Computed values

crystal  space group  case  theory  remark  result
Pb3Se2Te  Immm  -2.4% uniaxial strain along [010]  DFT-PBE  -  distance from lead to the furthest atom in its first coordination sphere 3.267 Å; ⟨ε$_⊥$⟩ 0.193 %
Pb3Cd3S2Se4  P4mm  +1.6% biaxial strain in the (110) plane, other dimensions held  DFT (r2SCAN)  doubtful: the result may have an error that comes from the set-up or the analysis  distance from lead to the furthest atom in its first coordination sphere 3.432 Å